Simulation summary

gas-phase dissociative electron attachment e⁻ + W(NtBu)2(NMe2)2 → W(NtBu)(NMe2)2 + NtBu⁻ | ωB97M-V//ωB97X-D3(BJ) (remark: not checked against measurements) | thermodynamic threshold energy at 0 K 5.02 eV
the gas-phase ion-pair formation e⁻ + HfO → Hf⁺ + O⁻ + e⁻ | B2GP-PLYP-D3(BJ)//ωB97X-D3(BJ) (remark: not checked against measurements; includes a large, rough spin-orbit shift; an atom's spin-orbit lowering may be too small) | thermodynamic threshold energy at 0 K 13.60 eV
Sn⁻ + CF3 channel in DEA to Sn(CF3) in the gas phase | B2GP-PLYP-D3(BJ)//ωB97X-D3(BJ) (remark: not checked against measurements) | thermodynamic threshold energy at 0 K 1.15 eV
the gas-phase dissociative electron attachment e⁻ + NHCl → NH⁻ + Cl | B2GP-PLYP-D3(BJ)//ωB97X-D3(BJ) (remark: not checked against measurements) | thermodynamic threshold energy at 0 K 2.28 eV